Calculated properties

formula & space group & case & functional & remark & result & experiment \\
\hline
Nb₄C₃N & Fmm2, no. 42 & - & optB86b-vdW & - & electronic density of states near the Fermi level (within about 0.4 eV) 0.676 states/eV per atom & - \\
HfZr2Se3S3 & P1 & - & SCAN+rVV10 & - & formation enthalpy -1.67 eV/atom & - \\
Hf₂TiTaN & P4/mmm, no. 123 & - & hybrid DFT (HSE06) & without LO-TO splitting & ω_max(Γ) 557 cm^-1 & - \\
MoSi2-type Cr₂Al & - & - & hybrid DFT (HSE06) & - & formation enthalpy 0.54 eV/atom & formation enthalpy = -32.7 kJ/mol (C11) \\
Pb₃SnSTe₃ & R3m, no. 160 & -2% axial strain in the [0001] direction & AM05 & - & ΔE vs. the undeformed cell 1.668 meV per atom; axial stress under uniaxial loading (tensile positive) -0.842 GPa & - \\
ZnF₂ & R3̄m, no. 166 & - & HSE06+D3(BJ) & doubtful: it includes the strain energy of another functional's geometry & formation enthalpy -2.37 eV/atom & ZnF2 (P42/mnm): formation enthalpy = -764.4 kJ/mol (298 K, fluorine bomb calorimetry) \\
Y₂RhNi & P4/mmm, no. 123 & - & DFT (r2SCAN) & - & mean Fermi velocity ⟨vF⟩ 5.162 10⁵ m/s; arithmetic mean of the Voigt and Reuss shear moduli 37.04 GPa; E_Hill 99.02 GPa; C11 151.1 GPa; C12 76.75 GPa; C13 73.55 GPa & - \\
MgHfIrIn & F4̄3m, no. 216 & - & PET-OMAD-S (machine-learned potential) & - & bulk modulus 142 GPa & - \\
ordered Sc₀.₅Al₀.₅N & Cmmm, no. 65 & - & DFT (r2SCAN) & - & arithmetic mean of the Voigt and Reuss shear moduli 171.5 GPa; E_Hill 412.6 GPa; Poisson's ratio from the Hill-averaged bulk and shear moduli 0.203; longitudinal sound speed in the polycrystalline material 10.53 km/s; polycrystalline transverse sound velocity 6.431 km/s & - \\
Y₂Rh₃Si & R3̄m, no. 166 & - & DFT-PBEsol & - & intrinsic resistivity at 300 K 24.3 uOhm cm & - \\
Cu2GeSSe2 & Cmc21 & +2.4% biaxial strain in the (010) plane, other dimensions held & MACE-MPA-0 (machine-learned potential) & without LO-TO splitting & ω_max(Γ) 272 cm^-1 & - \\
KBe₂BO₃F₂ & R32, no. 155 & - & DFT (r2SCAN) & - & a 4.425 angstrom; cell parameter along the c axis 18.53 angstrom; theoretical density 2.439 g cm⁻³; average nearest-neighbor distance 1.589 angstrom; min. F–1NN distance 1.521 angstrom; distance from F to its farthest first-shell neighbor 1.521 angstrom & a = 4.427, c = 18.744 Å, density = 2.41 g/cm³ (single crystal) \\